At the LDA (VWN) level, Ti6Nb4CoPd (#139) (remark: doubtful: it includes the strain energy of another functional's geometry) shows a ΔE_mix vs. P4/mmm Ti3Nb2Pd and P4/mmm Ti3Nb2Co of 16.48 meV/atom.